Simulation summary

* wurtzite AlN with Be on 4.17% of the cation sites and Ti on 4.17% of the cation sites, stress-free, one quasi-random Al44Be2Ti2N48 cell: r2SCAN+rVV10 ε_11^S (static, ⊥ c) 8.26, clamped static relative permittivity along the c axis 9.98
* magnesium- and silicon-codoped wurtzite Al0.67Sc0.33N, with 2.08% and 2.08% of cation sites occupied, respectively, stress-free, one quasi-random Al30Sc16SiMgN48 cell: LDA ε_11^S (static, ⊥ c) 9.79, clamped static relative permittivity along the c axis 13.78
* wurtzite-structure Zn0.67Mg0.33O with 2.08% cation-site occupancy by silicon and 2.08% charge-compensating metal-site vacancies, stress-free, one quasi-random Zn30Mg16SiO48 cell: PBEsol (remark: not checked against measurements) ε_11^S (static, ⊥ c) 8.39, clamped static relative permittivity along the c axis 9.40
* wurtzite ZnS with Ca on 33.3% of the cation sites, stress-free, one quasi-random Zn32Ca16S48 cell: r2SCAN+rVV10 (remark: not checked against measurements) ε_11^S (static, ⊥ c) 10.09, clamped static relative permittivity along the c axis 10.64, high-frequency dielectric constant perpendicular to the c axis 4.95, high-frequency dielectric constant parallel to the c axis 5.02
* beryllium- and hafnium-codoped wurtzite GaN, with 8.33% and 8.33% of cation sites occupied, respectively, stress-free, one quasi-random Ga40Be4Hf4N48 cell: r2SCAN (remark: not checked against measurements) ε_11^S (static, ⊥ c) 10.24, clamped static relative permittivity along the c axis 11.99